{"formula": "clean W(110)", "case": "reaction [S]* + MoCl5 → Cl* + [S]MoCl4* at a full inhibitor layer of benzenethiol (bound by PhSH → C6H5* + S* + ½ H2; 2.0 per nm²), 1.48 nm² supercell", "xc": "rev-vdW-DF2//r2SCAN+rVV10", "remark": "not checked against measurements; from a constrained structure, not a true saddle", "transition-state energy (relative to the separated reactants) [eV]": -1.06, "activation barrier (from the adsorbed state) [eV]": 0.77}
{"formula": "Al3Nb intermetallic", "sg": "I4/mmm, #139", "case": "Al lattice sites left vacant at random, D0₂₂-type, defect concentration 4% on the aluminum sublattice, 3.1 per 100 sites overall", "xc": "GGA-PBEsol", "density [g/cm³]": 4.53, "volume change from the perfect crystal with as many sites (uncertain by 0.5 points or more) [%]": -0.4}
{"formula": "P_S–V_S complex with both defects in the same S plane of free-standing monolayer 2H-MoS2", "xc": "r2SCAN+rVV10", "remark": "a lower bound, as the guest's own compounds aren't counted; not checked against measurements", "formation energy when neutral (Mo-rich, with P from black P) [eV]": 2.13, "formation energy when neutral (S-rich, with P from black P) [eV]": 4.90}
{"formula": "amorphous InGaZnO4", "case": "O atom (bonded to 2 Ga and 1 Zn; 2.76 Å from the defect) at an O vacancy holding one H (charge -1; as H on metal; the missing O was bonded to 2 Ga and 1 Zn; nearest metals Ga at 1.9 Å, Zn at 2.5 Å, Ga at 2.9 Å, Ga at 3.1 Å and In at 3.6 Å)", "xc": "HSE06 on r2SCAN geometries", "remark": "such values missed their lab check; a learned potential made the glass; metals trap two of the electrons, and in HSE06 such forms are almost never as stable as charge +1; includes a lasting rearrangement of the glass", "quadrupole coupling C_Q of ¹⁷O [MHz]": 5.62}
{"formula": "wurtzite AlN", "case": "O atom occupying a N lattice site, orientationally averaged, 1×10²⁰ cm⁻³ defects in the -1 charge state, O displaced from the lattice site on relaxation, without phonon–carrier scattering", "xc": "PBEsol (partly with r2SCAN force constants) + T-matrix and Boltzmann transport", "remark": "the same calculation in r2SCAN missed its lab check on dopants that give free carriers; the defect's scattering is probably a little low", "lattice thermal conductivity at 200 K [W/(m K)]": 145, "lattice thermal conductivity at 400 K [W/(m K)]": 92.7, "lattice thermal conductivity at 600 K [W/(m K)]": 68.9}
{"formula": "amorphous Si3N4 with 4.3 NH2 and 4.3 NH per nm²", "case": "tricarbonyl(trimethylenemethane)ruthenium adsorbed on a full inhibitor layer of butyltrihydroxysilane (bound by Si(nBu)(OH)3 + NH2* → SiC4H11O3* + NH3; 3.4 per nm²), 1.16 nm² cell, gas at 10 Pa", "xc": "transition-state theory on ωB97M-V//r2SCAN+rVV10", "remark": "not checked against measurements; one patch of a glass that a learned potential made; the slab has a lower form; with estimated vibrations", "log10 of the equilibrium fractional coverage by the intact molecule, ignoring reactions (250 °C)": -8.5}
{"formula": "4H-SiC", "case": "complex of the C self-interstitial and the H interstitial, 4H polytype, charge -1, on the C site with 4 Si at 1.88 to 1.90 Å, atom: C with 1 H at 1.09 Å, 1 C at 1.47 Å and 2 Si at 1.72 to 1.84 Å, part of the defect", "xc": "r2SCAN ΔSCF", "remark": "such values missed their lab check", "initial-state part of the C 1s shift (relative to the mean over C's sites in the perfect crystal) [eV]": -1.15, "final-state (screening) part of the C 1s shift (relative to the mean over C's sites in the perfect crystal) [eV]": 0.07}
{"formula": "substitutional aluminum on an tungsten site in a-W36Si14N50", "case": "average over sites", "xc": "PBEsol on r2SCAN geometries", "remark": "not checked against measurements; a learned potential made the glass; the glass settled further at some sites; sites were chosen for an easy hop of the host's atom", "barrier to hop into a neighbouring W vacancy [eV]": 0.92}
{"formula": "amorphous In-Zn oxide (In:Zn = 1:3)", "case": "Zn atom (bonded to 5 O at 1.95 to 2.43 Å), defect-free, quenched sample 2", "xc": "r²SCAN", "remark": "such values missed their lab check; a learned potential made the glass", "quadrupole coupling C_Q of ⁶⁷Zn [MHz]": 27.2, "field-gradient asymmetry η": 0.76}
{"formula": "F2 adsorbed on bare monoclinic ZrO2(-111)", "case": "coverage 0.75 per nm², reacted: split into 2 × F (on Zr), 1 F-F bond opened", "xc": "r2SCAN+rVV10", "remark": "not checked against measurements", "reactive adsorption energy from the gas (negative if exothermic) [eV]": -4.47}
{"formula": "nitrogen incorporated in place of oxygen in an amorphous oxide of In, Ga and Zn in the atomic ratio 5:1:6", "case": "O site, original bond lengths 1.82 Å (Ga), 1.85 Å (Zn), 2.06 Å (In)", "xc": "HISS", "remark": "a learned potential made the glass; not checked against measurements, and a related check on crystals missed; a single hole may be bound too weakly; one site in one model", "transition level below conduction band (+1/0) [eV]": 0.88, "transition level below conduction band (0/-1) [eV]": 0.89, "transition level above valence band (+1/0) [eV]": 1.98, "transition level above valence band (0/-1) [eV]": 1.96}
{"formula": "diamond cubic Si", "sg": "Fd-3m, #227", "case": "complex of Ge at a substitutional site and a single vacancy, charge-state-specific ground-state geometry", "xc": "HSE", "change in formation energy at a hydrostatic volume change of -1.5% (charge +1, Fermi level at the valence band top) [meV]": -88, "change in formation energy at a hydrostatic volume change of +1.5% (charge +1, Fermi level at the valence band top) [meV]": 52, "change in formation energy at +2% biaxial strain in the (001) plane in the most favourable orientation (charge +1, Fermi level at the valence band top) [meV]": 140, "change in formation energy at -1% strain under uniaxial stress along [110] in the most favourable orientation (charge +1, Fermi level at the valence band top) [meV]": -59}
{"formula": "hydrogenated amorphous silicon carbonitride (SiCN:H) with 39% H (modelled as Si36N22C28H54)", "case": "reaction Si-CH3 + NH3 → Si-NH2 + CH4 of one molecule with one Si-CH3 bond, at one 1.87 Å bond picked as typical, with the attacked Si bonded to 2 N and 2 C, and the leaving C to 3 H and 1 Si at angles of 107°, 111° and 115° to the bond, in the product", "xc": "r2SCAN+rVV10", "remark": "the glass is a bond-switching model", "distance from the attacked Si to the molecule's N [Å]": 1.71}
{"formula": "tetragonal P42/nmc ZrO2 with Ca and Mo substituting 3.12% and 3.12% of the cations, respectively", "case": "zero external stress, random alloy modelled by one Zr30CaMoO64 SQS", "xc": "HSE", "remark": "not checked against measurements", "calculated band gap (counting any defect levels) [eV]": 3.98}
{"formula": "bare Co(0001)", "case": "ordered monolayer of the alkyne C6H10 (R-C≡CH → RCC* + ½ H2, R = butyl), 5.44 molecules per nm², 2 per cell", "xc": "rev-vdW-DF2", "number of gauche bonds in the tails [per cell]": 0, "mean number of bonds to the surface [per molecule]": 6, "mean bond length from the molecule's C to the surface's Co [Å]": 2.00}
{"formula": "reaction of adsorbed TiCl4 with adsorbed AlH2 to give adsorbed AlH2Cl and adsorbed TiCl3 on Al-terminated γ-TiAl(110)", "xc": "RPBE//rev-vdW-DF2", "remark": "this method puts whole depositions too far uphill; a bond is so stretched that an adsorbate may be little more than its pieces; may include the slab's own magnetism", "reaction energy (each species adsorbed separately) [eV]": -0.13}
{"formula": "CaRhIn4 intermetallic", "sg": "Pmma, #51", "case": "structure optimized with r2SCAN, axes chosen so that a > c > b", "xc": "HSE", "ballistic conductance per area (across the (001) plane) [×10¹⁵ S/m²]": 0.216, "ballistic conductance per area (across the (100) plane) [×10¹⁵ S/m²]": 0.204, "ballistic conductance per area (across the (010) plane) [×10¹⁵ S/m²]": 0.324, "ballistic conductance per area (across the (110) plane) [×10¹⁵ S/m²]": 0.304, "ballistic conductance per area (across the (101) plane) [×10¹⁵ S/m²]": 0.223, "ballistic conductance per area (across the (011) plane) [×10¹⁵ S/m²]": 0.313}
{"formula": "amorphous indium gallium zinc oxide with an atomic ratio of In:Ga:Zn = 10:1:1", "case": "In atom (neighbours O at 2.19, 2.20, 2.21, 2.22, 2.24 and 2.33 Å; nearest metal Zn at 3.02 Å; 4.65 Å from the defect) at an O vacancy (charge +1; the missing O was bonded to 3 In and 1 Zn; nearest metals In at 2.2 Å, In at 2.2 Å, Zn at 2.7 Å, In at 2.8 Å and Zn at 3.7 Å)", "xc": "r²SCAN", "remark": "not checked against measurements; a learned potential made the glass; this method's Ga and In couplings were 30 to 70% too small in two measured radicals; the isotropic part lacks core polarization; this form is never the stable one in HSE06", "isotropic ¹¹⁵In hyperfine coupling [MHz]": 127, "principal ¹¹⁵In hyperfine value (smallest in size) [MHz]": 121, "principal ¹¹⁵In hyperfine value (middle in size) [MHz]": 122, "principal ¹¹⁵In hyperfine value (largest in size) [MHz]": 138}
{"formula": "bcc Mo(110) / 44.3 O atoms per nm² / bcc W(110) junction", "case": "stacking listed from the bottom, up to 0.3% strain, close-packed rows aligned", "xc": "LDA + Landauer transport", "remark": "the same calculation in r2SCAN missed its lab check on sharp joins of pure metals; an idealized interface; its magnetic state is unsure; a lower structure may exist", "specific resistance of one spin channel alone (spin up) [fΩ m²]": 12.4, "specific resistance of one spin channel alone (spin down) [fΩ m²]": 12.2}
{"formula": "the gas-phase dissociative ionization e⁻ + CuCl(CNMe) → CuCl⁺ + CNMe + 2 e⁻", "case": "CNMe: methyl isocyanide", "xc": "r2SCAN-D4//ωB97X-D3(BJ)", "remark": "not checked against measurements", "thermochemical threshold energy at 0 K [eV]": 12.50}
{"formula": "single Rh adatom on 1L-MoTe2", "case": "not reacted with the substrate", "xc": "r2SCAN+rVV10", "remark": "this method missed its lab check", "binding energy against the free atom (positive if bound) [eV]": 3.06}
{"formula": "gas-phase ion-pair formation e⁻ + Hguan → (CH3)2CHNHC(N(CH3)2)NC(CH3)2⁺ + H⁻ + e⁻", "case": "parent molecule: N,N'-diisopropyl-N'',N''-dimethylguanidine", "xc": "PBE0-D3(BJ)//ωB97X-D3(BJ)", "remark": "not checked against measurements", "thermochemical threshold energy at 0 K [eV]": 7.24}
{"formula": "gas-phase ion-pair formation e⁻ + SnMe3(CH2Ph) → SnMe3⁺ + CH2Ph⁻ + e⁻", "xc": "ωB97M-V//ωB97X-D3(BJ)", "remark": "not checked against measurements", "thermochemical threshold energy at 0 K [eV]": 7.98}
{"formula": "gas-phase dissociative ionization e⁻ + SiCl2(SMe2) → SiCl(SMe2) + Cl⁺ + 2 e⁻", "xc": "CCSD(T)//ωB97X-D3(BJ)", "remark": "not checked against measurements", "thermochemical threshold energy at 0 K [eV]": 17.15}
{"formula": "clean Ru(0001)", "case": "Ti atom (in I3Ti; bonded to 3 I, and to 3 Ru of the surface) of reacted TiI4 (split into I3Ti (on Ru) and I (on Ru)), at a coverage of 0.99/nm²", "xc": "r2SCAN+rVV10", "remark": "other products may be lower", "shortest bond length Ti-I [Å]": 2.87, "longest bond length Ti-I [Å]": 3.08, "shortest bond length Ti-Ru (to the surface) [Å]": 2.38, "longest bond length Ti-Ru (to the surface) [Å]": 2.44, "height above the adsorbate-free surface's top heavy atom [Å]": 1.8}
{"formula": "dissociation of adsorbed SiHOH into adsorbed OH and SiH on the Si-terminated (112) surface of tetragonal WSi2", "xc": "r2SCAN+rVV10//rev-vdW-DF2", "remark": "the same calculation in rev-vdW-DF2 missed its lab check", "activation barrier from the adsorbed reactant [eV]": 0.47}
{"formula": "H-adatom-decorated Mn_W in isolated 1L 2H-WS2", "xc": "HSE", "remark": "such sites, shapes and spins missed their lab check", "distance from the Mn atom to its nearest neighbour, S (charge +1) [Å]": 2.29, "Bader charge of the Mn atom (charge +1) [e]": 1.10, "distance from the H atom to its nearest neighbour, S (charge +1) [Å]": 1.35, "height of the H atom above the sheet's outer atomic plane (charge +1) [Å]": 1.13, "Bader charge of the H atom (charge +1) [e]": 0.05, "distance from the Mn atom to its nearest neighbour, S (charge 0) [Å]": 2.28}
{"formula": "aqueous-phase attack of the HF2⁻ ion that cleaves the Si–N bond of Si(NH2)(OH)2-NHSiH3 (a cluster representing silicon nitride)", "case": "associative attack at 1 molar etchant, with 3 more water molecules included explicitly", "xc": "r2SCAN-D4/SMD//B3LYP-D4", "remark": "this method missed its lab check; the change with temperature is unreliable; probably overstates the barrier, as another protonated group would leave first; ωB97M-V's Si-N barriers are far below those from measured etch rates", "log10 of the Eyring rate per bond in s⁻¹ (80 °C, 1 mol/L of etchant)": 5.5}
{"formula": "amorphous indium gallium zinc oxide with an atomic ratio of In:Ga:Zn = 1:3:6", "case": "Zn atom (bonded to 4 O; 2.09 Å from the defect) at an O vacancy (charge 0; the missing O was bonded to 1 Ga and 3 Zn; nearest metals Zn at 2.1 Å, Zn at 2.1 Å, Zn at 2.5 Å, Ga at 2.6 Å and Ga at 3.1 Å)", "xc": "r²SCAN", "remark": "not checked against measurements; a learned potential made the glass; with the core hole its sign may differ", "initial-state Zn 1s binding-energy shift (relative to its element's mean in the defect-free film) [eV]": 0.53, "initial-state Zn 1s binding-energy shift (relative to the same atom without the defect) [eV]": 0.54}
{"formula": "amorphous silicon oxycarbide with 9% C and no H (modelled as Si42C10O64)", "case": "reaction Si-C + H2O → Si-OH + H-C of one molecule with one Si-C bond, at one 1.87 Å bond picked as typical, with the attacked Si bonded to 2 O and 2 C, and the leaving C to 4 Si at angles of 101°, 105° and 127° to the bond, with the molecule beside it, before it reacts", "xc": "r2SCAN+rVV10", "remark": "the glass is a bond-switching model", "Bader charge of the attacked Si [e]": 3.01, "Bader charge of the leaving C [e]": -2.78, "Bader charge of the molecule's O [e]": -1.30, "Bader charge of the transferred H [e]": 0.64}
{"formula": "single Ag adatom on suspended graphene with a 555-777 divacancy (3 pentagons, 3 heptagons)", "xc": "r2SCAN+rVV10", "remark": "not checked against measurements", "barrier to pass through the sheet from where it lands [eV]": 5.89}
{"formula": "Pt", "sg": "Fm-3m, #225", "case": "freestanding 1.81-nm-thick (111)-oriented thin film, 8-layer slab", "xc": "PBEsol + non-self-consistent spin-orbit coupling", "density of states at the Fermi level [states/(eV atom)]": 1.80}